Calculated properties

| compound | system | method | remark | result |
|---|---|---|---|---|
| O vacancy near the amorphous HfO2/amorphous In3GaZn2O8 interface | at a depth of 3.4 Å in amorphous HfO2 from interface 1, 3-fold coordinated by Hf | HSE06 | one site in one model | net spin moment of the cell at charge +1 1 μ_B; shortest Hf-Hf distance across the vacancy in charge state +1 3.25 Å; max. Hirshfeld spin per atom (Hf, q = +1) 0.30 μ_B |
| Br_Se point defect in suspended monolayer 1T-HfSe2 | - | HSE06 | a carrier spreads over the cell; such sites, shapes and spins missed their lab check | spin magnetic moment per supercell, charge state 0 1 μ_B; nearest-neighbour Br–Hf distance in charge state 0 2.86 Å; Br Bader charge, charge state 0 -0.68 e |
| O vacancy with 2 added H atoms near the amorphous HfO2/amorphous InGa3Zn2O8 interface | 5.8 Å into the a-HfO2 from interface 1 | HSE06 | one site in one model; the passivant doesn't stay bonded at the defect | net spin moment of the cell at charge +3 1 μ_B; max. Hirshfeld spin per atom (Hf, q = +3) 0.32 μ_B |
| C_O-F complex near the a-Al2O3/a-InGaZnO4 interface | 1.2 Å into the a-InGaZnO4 from interface 1 | HSE06 | one site in one model | net spin moment of the cell at charge +1 0.00 μ_B |
| O interstitial near the SiO2/Si3N4 interface | distance to interface 1 = 2.9 Å, in a-Si3N4, CN(Si) = 2 at q = +1, CN(Si) = 2 at q = -2 | HSE06 | one site in one model | net spin moment of the cell at charge -2 0.00 μ_B; shortest interatomic distance from the O atom to a bonded neighbour, Si, charge state -2 1.639 Å; IAO atomic charge of O for the defect in charge state -2 -0.91 e |
| an N vacancy with added F near the interface of pseudomorphic Al0.25Ga0.75N on GaN(0001) | 1.6 Å into the GaN from interface 1, the Ga face, (0001), of GaN against Al0.25Ga0.75N | HSE06 | one site in one model | net spin moment of the cell at charge +2 0.00 μ_B; shortest interatomic distance from the F atom to a bonded neighbour, Ga, charge state +2 2.185 Å; IAO atomic charge of F for the defect in charge state +2 -0.44 e |
| interstitial hydrogen near the interface between amorphous ZrO2 and the underlying amorphous Al2O3 | amorphous ZrO2 layer, 3.3 Å away from interface 1, bonded to 1 oxygen when the charge is +1 and to 2 zirconium when it is -1 | HSE06 | one site in one model | net spin moment of the cell at charge 0 1 μ_B; shortest interatomic distance from the H atom to a bonded neighbour, Zr, charge state 0 2.242 Å; IAO atomic charge of H for the defect in charge state 0 0.01 e; max. Hirshfeld spin per atom (H, q = 0) 0.43 μ_B |
| N_S point defect in suspended monolayer 1T-PtS2 | - | HSE06 | such sites, shapes and spins missed their lab check | spin magnetic moment per supercell, charge state +1 0.0 μ_B; nearest-neighbour N–Pt distance in charge state +1 2.02 Å; N Bader charge, charge state +1 -0.61 e; spin magnetic moment per supercell, charge state 0 1 μ_B; nearest-neighbour N–Pt distance in charge state 0 2.07 Å; N Bader charge, charge state 0 -0.67 e |
| regular Si-Si bond near the interface of SiO2 on Si(001) under 1.5% biaxial tension | 1.5 Å deep in the Si from interface 1, site with 1 O and 3 Si bonds | HSE06 | one site in one model | net spin moment of the cell at charge +2 0.00 μ_B; shortest Si-Si distance across the vacancy in charge state +2 3.70 Å |
| NO-for-Se substitution in a suspended 2H-WSe2 monolayer | - | HSE06 | such sites, shapes and spins missed their lab check | spin magnetic moment per supercell, charge state +1 0.0 μ_B; spin magnetic moment per supercell, charge state 0 1 μ_B; spin magnetic moment per supercell, charge state -1 0.0 μ_B |
| oxygen-vacancy–hydrogen complex near the interface of an amorphous Al2O3 film on amorphous In3GaZn2O8 | 0.6 Å into the a-In3GaZn2O8 from interface 2 | HSE06 | one site in one model; the passivant doesn't stay bonded at the defect | net spin moment of the cell at charge +3 0.00 μ_B; shortest interatomic distance from the H atom to a bonded neighbour, O, charge state +3 0.989 Å; IAO atomic charge of H for the defect in charge state +3 0.40 e |
| one B atom on free-standing monolayer h-BN with a divacancy | at its landing site | HSE06-D3(BJ) on r²SCAN+rVV10 geometries | - | net magnetic moment 1 μ_B; computed Γ–Γ electronic gap with 70 membrane atoms per supercell 1.85 eV |
| F on Se's site in free-standing monolayer 1T-ZrSe2 | - | HSE06 | such sites, shapes and spins missed their lab check | spin magnetic moment per supercell, charge state +1 0.0 μ_B; nearest-neighbour F–Zr distance in charge state +1 2.35 Å; F Bader charge, charge state +1 -0.85 e |
| C dangling bond back-bonded to three Si atoms near the SiO2/4H-SiC(1-100) interface | 0.4 Å into the 4H-SiC from interface 1 | HSE06 | one site in one model | net spin moment of the cell at charge -1 0.00 μ_B; shortest interatomic distance from the C atom to a bonded neighbour, Si, charge state -1 1.782 Å; IAO atomic charge of C for the defect in charge state -1 -1.21 e |
| interstitial H near the interface of h-BN on monolayer MoS2 | 0.5 Å into the h-BN from interface 1, bonded to 1 N at charge +1, bonded to 1 S at charge -1 | HSE06+D3(BJ) | one site in one model | net spin moment of the cell at charge +1 0.00 μ_B; shortest interatomic distance from the H atom to a bonded neighbour, N, charge state +1 1.06 Å; IAO atomic charge of H for the defect in charge state +1 0.32 e |
| oxygen-vacancy–nitrogen complex near the interface of an amorphous SiO2 film on amorphous InGaZnO4 | 3.3 Å into the a-InGaZnO4 from interface 1 | HSE06 | one site in one model | net spin moment of the cell at charge 0 1 μ_B; shortest interatomic distance from the N atom to a bonded neighbour, Ga, charge state 0 1.909 Å; IAO atomic charge of N for the defect in charge state 0 -0.84 e; max. Hirshfeld spin per atom (N, q = 0) 0.79 μ_B |